r2SCAN+rVV10 run on Ba2CuTe2F2 (space group P-4m2) finished: net magnetization = 0.00 Bohr magnetons per atom
r2SCAN+rVV10 run on Rb4N2Cl3 (space group C2/c) finished: net magnetization = 0.11 Bohr magnetons per atom
r2SCAN+U run on BaMo2(PO4)3 (space group R-3c) finished: net magnetization = 0.28 Bohr magnetons per atom
DFT-r2SCAN run on HfMnCo4 (space group F-43m) finished: net magnetization = 1.58 Bohr magnetons per atom
DFT-r2SCAN run on Sc6Fe2Bi (space group Immm) finished: net magnetization = 0.15 Bohr magnetons per atom
DFT-r2SCAN run on Ti5Pd6Sn (space group Immm) finished: net magnetization = 0.42 Bohr magnetons per atom
r2SCAN+U run on Na4PuO5 (space group I4/m) finished: net magnetization = 0.00 Bohr magnetons per atom
r2SCAN+rVV10 run on TlCu(SO4)(OH) (space group P21/m) finished: net magnetization = 0.00 Bohr magnetons per atom